First-principles data

Ni9AuSn2 (P4/mmm) by DFT-r2SCAN -> N(E) within ~0.4 eV of EF 0.941 states/eV per atom, spin polarisation near the Fermi level -45.79 %, largest single-site spin moment (m_max) 0.655 μB